Computed values

crystal & symmetry & theory & energy relative to the composition-weighted average of Mg$_4$SnTe$_5$ and Mg$_4$SnSe$_5$ in their Imm2 forms [meV atom⁻¹] \\
\hline
Mg$_4$SnTe$_4$Se & Cm & HSE & -4.192 \\